When the As_Ge-Si_Ge complex in rutile GeO2 (charge +1, atom: As with 6 O at 1.83 to 1.86 Å, part of the defect) is calculated with HSE06 ΔSCF on r2SCAN geometries (remark: such values missed their lab check), the As 3d binding energy minus that of arsenic substituting for germanium in charge state +1 is -0.03 eV.
When the Ag_Ga defect in CuAu-I ordered In0.5Ga0.5As (In and Ga in alternate (001) planes (the real alloy is mostly random), charge -2, atom: As with 1 Ga at 2.41 Å, 1 Ag at 2.55 Å and 2 In at 2.58 Å, 2.5 Å from the defect) is calculated with r2SCAN ΔSCF (remark: such values missed their lab check; one k-point can split like atoms by about 0.3 eV), the E_B(As 3d) − E_B(As 3d, perfect crystal) is -0.89 eV, the initial-state contribution to the As 3d core-level shift relative to the perfect crystal is -0.89 eV and the ΔE_B(As 3d) due to final-state effects (vs. the pristine host) is 0.00 eV.
We ran PBEsol ΔSCF on HSE06 geometries on an As atom (bonded to 1 Ga at 2.47 Å, 1 As at 2.50 Å and 1 In at 2.65 Å; 5.1 Å from the defect's centre; 0.9 Å into the In0.5Ga0.5As from the interface) at a regular As-As bond with added F (charge -1; 0.2 Å into the In0.5Ga0.5As from the interface) in a stack of Al2O3 film on the As-terminated In0.5Ga0.5As(001) substrate (remark: atoms' shifts narrowly missed their lab check; one small model of the interface; the alloy is an ordered stand-in; the passivant doesn't stay bonded at the defect) and found that its ΔBE(As 3d) vs. the interior average of defect-free In0.5Ga0.5As is 0.12 eV, its initial-state component of the As 3d binding-energy shift, referenced to the average peak position inside the pristine In0.5Ga0.5As is 0.08 eV and its core-hole relaxation part of the As 3d chemical shift with respect to the mean line inside the defect-free In0.5Ga0.5As is 0.04 eV.
When the As_Ga-B_Ga complex in zinc blende GaAs (space group F-43m) (charge 0, atom: As with 4 As at 2.53 to 2.67 Å, part of the defect) is calculated with r2SCAN ΔSCF (remark: such values missed their lab check; one k-point can split like atoms by about 0.3 eV), the E_B(As 3d) − E_B(As 3d, perfect crystal) is 0.82 eV, the initial-state contribution to the As 3d core-level shift relative to the perfect crystal is 0.94 eV and the ΔE_B(As 3d) due to final-state effects (vs. the pristine host) is -0.12 eV.
When the As_N-Ca_Ga complex in hexagonal GaN (charge +3, atom: As with 2 N at 1.89 to 2.18 Å, 1 Ga at 2.39 Å and 1 Ca at 2.62 Å, part of the defect) is calculated with r2SCAN ΔSCF (remark: such values missed their lab check), the As 3d binding energy minus that of arsenic substituting for gallium in charge state +2 is -1.83 eV, the initial-state component of the As 3d XPS chemical shift, referenced to arsenic substituting for gallium in the +2 charge state is -1.61 eV and the final-state screening term in ΔE_B(As 3d) relative to As_Ga(q = +2) is -0.22 eV.
When the O_As-O_As complex in zinc blende AlAs (charge +2, atom: As with 4 Al at 2.45 to 2.58 Å, 3.8 Å from the defect) is calculated with r2SCAN ΔSCF (remark: such values missed their lab check; one k-point can split like atoms by about 0.3 eV), the E_B(As 3d) − E_B(As 3d, perfect crystal) is 0.64 eV, the initial-state contribution to the As 3d core-level shift relative to the perfect crystal is 0.69 eV and the ΔE_B(As 3d) due to final-state effects (vs. the pristine host) is -0.05 eV.